First-principles data

| Crystal | Case | Functional | Remark | Result |
|---|---|---|---|---|
| the reaction cyclo[CH2CH2CH2CHCH]* → cyclo[CH2CH2CHCHCH]* + H* on Si-terminated NiSi2(111) | - | optB88-vdW//rev-vdW-DF2 | not checked against measurements | ΔE_rxn (species adsorbed separately) 0.19 eV |
| H₂(ads) + Cl(ads) → HCl(ads) + H(ads) on Si-terminated TaSi₂(101̄2) | - | rev-vdW-DF2 | not checked against measurements | ΔE_rxn (species adsorbed separately) 0.80 eV |
| scission of surface-bound CCHCHCC(C)O into surface-bound CHCHCC(C)O and a carbon adatom on Ir(211) | - | optB88-vdW//rev-vdW-DF2 | not checked against measurements | ΔE_rxn (species adsorbed separately) 0.09 eV |
| β-Si₃N₄(0001) surface with 6.0 NH₂/nm² and 6.0 NH/nm² | reaction N-SiH(NMe2)2* + NH2 → N-Si(NMe2)2* + NH3 (hydrogen abstraction by a radical; following N-H* + SiH(NMe2)3 → N-SiH(NMe2)2* + HNMe2; the grafted Si is bonded to one NH of the surface), A_cell = 1.50 nm² | HSE06-D3(BJ)//r²SCAN+rVV10 | not checked against measurements | reaction energy from separated reactants to separated products -0.75 eV; reaction energy ΔE at the best site sampled, with reactants and products at infinite separation -0.80 eV; reaction energy ΔE from non-interacting reactants to adsorbed products, desorption not included -1.05 eV; energy change on desorption of the product molecule (adsorbed → gas) 0.29 eV |